Calculated properties

With r2SCAN+rVV10, we obtain for perovskite-type SrHfO₃ with 1 W on the Hf sublattice and 1 vacancy on the Sr sublattice per 8 formula units (lowest arrangement found, stress-free, space group P1) (remark: not checked against measurements) a fraction of O character at the top of the valence band of 0.95, a proportion of the conduction band edge derived from tungsten states of 0.61, a proportion of the conduction band edge derived from oxygen states of 0.20 and a proportion of the conduction band edge derived from hafnium states of 0.17.

With r2SCAN+rVV10, we obtain for anatase TiO₂ co-doped with 1 P on Ti and 1 N on O sites per 16 formula units (lowest arrangement found, stress-free, space group P1) (remark: not checked against measurements) a fraction of O character at the top of the valence band of 0.60, a fraction of N character at the top of the valence band of 0.33, a fraction of Ti character at the top of the valence band of 0.08 and a proportion of the conduction band edge derived from titanium states of 0.97.

Calculations on a (001)-oriented CaTiO₃/CaHfO₃ perovskite superlattice (1 and 1 cation planes in turn, stress-free, space group P21) with r2SCAN+rVV10 (remark: not checked against measurements) yield a fraction of O character at the top of the valence band of 0.94, a fraction of Hf character at the top of the valence band of 0.05, a proportion of the conduction band edge derived from titanium states of 0.91 and a proportion of the conduction band edge derived from oxygen states of 0.07.

Calculations on Sr-site co-substituted SrZrO₃ perovskite (1 La + 1 Na, 8-f.u. cell) (lowest arrangement found, stress-free, space group Pm) with r2SCAN+rVV10 (remark: not checked against measurements) yield a fraction of O character at the top of the valence band of 0.95, a proportion of the conduction band edge derived from zirconium states of 0.83, a proportion of the conduction band edge derived from oxygen states of 0.08 and a proportion of the conduction band edge derived from strontium states of 0.08.